We ran PBE0-D3(BJ) on the gas-phase reaction ZnMe(NHEt) → ZnMe + NHEt and found that its r(Zn-N), leaving ligand, reactant geometry is 1.805 Å, its sum of Wiberg-Mayer bond orders to the leaving ligand is 0.50, its relaxed force constant of the cleaved bond, before cleavage is 343 N/m, its Q$_{Bader}$(L), L = leaving ligand, reactant geometry is -0.55 e and its electronic dissociation energy to unrelaxed fragments is 326 kJ/mol.
When the gas-phase reaction ZnMe2(NH3) → ZnMe2 + NH3 is calculated with PBE0-D3(BJ), the r(Zn-N), leaving ligand, reactant geometry is 2.375 Å, the sum of Wiberg-Mayer bond orders to the leaving ligand is 0.10, the relaxed force constant of the cleaved bond, before cleavage is 23 N/m, the Q$_{Bader}$(L), L = leaving ligand, reactant geometry is 0.06 e and the electronic dissociation energy to unrelaxed fragments is 42 kJ/mol.
When the gas-phase reaction ZnMe(NCO) → ZnMe + NCO is calculated with PBE0-D3(BJ), the r(Zn-N), leaving ligand, reactant geometry is 1.793 Å, the sum of Wiberg-Mayer bond orders to the leaving ligand is 0.34, the relaxed force constant of the cleaved bond, before cleavage is 294 N/m, the Q$_{Bader}$(L), L = leaving ligand, reactant geometry is -0.68 e and the electronic dissociation energy to unrelaxed fragments is 457 kJ/mol.
We ran PBE0-D3(BJ) on the gas-phase reaction Zn(iPr-fmd)2 → Zn(iPr-fmd) + iPr-fmd (iPr-fmd: N,N'-diisopropylformamidinato) and found that its r(Zn-N), leaving ligand, reactant geometry is 2.033 Å, its sum of Wiberg-Mayer bond orders to the leaving ligand is 0.49, its Q$_{Bader}$(L), L = leaving ligand, reactant geometry is -0.61 e and its electronic dissociation energy to unrelaxed fragments is 387 kJ/mol.